{"formula": "H4FeO2Br2", "sg": "C2/m", "xc": "r²SCAN", "remark": "doubtful: the run may have ended in a false, metastable or unconverged electronic or spin state", "hole conductivity effective mass (directional harmonic mean) [m_0]": 4.506}
{"formula": "Ca2SrN2", "sg": "No. 164", "xc": "GGA-PBEsol", "hole conductivity effective mass (directional harmonic mean) [m_0]": 1.430, "modulus of rigidity (Hill average) [GPa]": 30.38, "Young's modulus (Voigt–Reuss–Hill average) [GPa]": 79.51, "elastic stiffness coefficient c11 [GPa]": 127.1, "elastic stiffness coefficient c12 [GPa]": 53.82}
{"formula": "Tl2SeBr6", "sg": "No. 87", "xc": "LDA", "remark": "doubtful", "hole conductivity effective mass (directional harmonic mean) [m_0]": 0.968}
{"formula": "In2Si2TeS5", "sg": "Cm", "xc": "rVV10", "hole conductivity effective mass (directional harmonic mean) [m_0]": 0.766, "modulus of rigidity (Hill average) [GPa]": 16.46, "Young's modulus (Voigt–Reuss–Hill average) [GPa]": 42.31, "max. Γ phonon freq. (computed cell) [1/cm]": 535.5, "ΔH_mix relative to InSiTe3 (P-31m) and InSiS3 (P-31m) [meV/atom]": 11.67, "Poisson's ratio (Voigt–Reuss–Hill average)": 0.286}
{"formula": "PbTi2O5", "sg": "Pmmn", "xc": "BEEF-vdW", "hole conductivity effective mass (directional harmonic mean) [m_0]": 1.843}
{"formula": "MgCd3S2Se2", "sg": "No. 160", "xc": "r2SCAN+D3(BJ)-ATM", "hole conductivity effective mass (directional harmonic mean) [m_0]": 0.411}
{"formula": "InNaK2Br4", "sg": "No. 10", "xc": "r²SCAN", "remark": "doubtful", "hole conductivity effective mass (directional harmonic mean) [m_0]": 1.224}
{"formula": "IrHfLiSi", "sg": "No. 216", "xc": "GGA-PBEsol", "hole conductivity effective mass (directional harmonic mean) [m_0]": 0.667, "modulus of rigidity (Hill average) [GPa]": 82.31, "Young's modulus (Voigt–Reuss–Hill average) [GPa]": 213.7, "elastic stiffness coefficient c11 [GPa]": 248.2, "elastic stiffness coefficient c12 [GPa]": 140.4}
{"formula": "Mo4Se5STe2", "sg": "No. 1", "xc": "rVV10", "hole conductivity effective mass (directional harmonic mean) [m_0]": 1.091}
{"formula": "AuGaS2", "sg": "P42/m", "xc": "MN15-L", "hole conductivity effective mass (directional harmonic mean) [m_0]": 0.978}
{"formula": "CdCa2Te2S", "sg": "No. 71", "xc": "GGA-PBEsol", "hole conductivity effective mass (directional harmonic mean) [m_0]": 0.456, "modulus of rigidity (Hill average) [GPa]": 24.81, "Young's modulus (Voigt–Reuss–Hill average) [GPa]": 63.38, "Poisson's ratio (Voigt–Reuss–Hill average)": 0.277, "longitudinal sound velocity vl (polycrystalline) [km s⁻¹]": 4.072}
{"formula": "B2PN", "sg": "I-42d", "xc": "GGA-PBEsol", "hole conductivity effective mass (directional harmonic mean) [m_0]": 0.775, "modulus of rigidity (Hill average) [GPa]": 225.2, "Young's modulus (Voigt–Reuss–Hill average) [GPa]": 516.3, "elastic stiffness coefficient c11 [GPa]": 494.3, "elastic stiffness coefficient c12 [GPa]": 117.1}
{"formula": "PbBaS2", "sg": "No. 6", "xc": "MN15-L", "hole conductivity effective mass (directional harmonic mean) [m_0]": 0.513}
{"formula": "ScGe2TaO8", "sg": "No. 119", "xc": "SCAN", "hole conductivity effective mass (directional harmonic mean) [m_0]": 2.743}
{"formula": "LuCaNaF6", "sg": "No. 143", "xc": "vdW-DF-cx", "remark": "doubtful", "hole conductivity effective mass (directional harmonic mean) [m_0]": 6.551}
{"formula": "BiTaLi2O6", "sg": "No. 146", "xc": "GGA-PBEsol", "hole conductivity effective mass (directional harmonic mean) [m_0]": 2.068, "modulus of rigidity (Hill average) [GPa]": 82.12, "Young's modulus (Voigt–Reuss–Hill average) [GPa]": 200.1, "elastic stiffness coefficient c11 [GPa]": 213.1, "elastic stiffness coefficient c12 [GPa]": 50.96}